Calculated properties

| compound | symmetry | system | theory | remark | mean electron mass [electron masses] |
|---|---|---|---|---|---|
| lithium formate monohydrate (LiCH3O3) | - | - | r2SCAN+D3(BJ) | - | 2.88 |
| AlGa3N4 (aluminum gallium nitride) | No. 156 | -0.75% uniaxial strain along [11-20] | DFT (PBEsol) | - | 0.20 |
| AlB7P8 | No. 44 | - | PBE+D3(BJ) | doubtful: the gap is so narrow that the bands may be inverted | 0.29 |
| HfSnO4 (hafnium tin oxide) | No. 51 | - | DFT (PBEsol) | - | 0.80 |
| CaGa2PbO6 (calcium gallium lead oxide) | No. 148 | at 3 GPa | DFT (PBEsol) | - | 0.37 |
| Ga7P6As | No. 44 | -2% uniaxial strain along [100] | DFT-LDA | - | 0.18 |
| ZnPtF6 (zinc platinum fluoride) | No. 148 | -1% uniaxial strain along [11-20] | WC | doubtful | 3.42 |
| α-SnSe | Pnma | +1.2% biaxial strain in the (100) plane | DFT-LDA | - | 0.16 |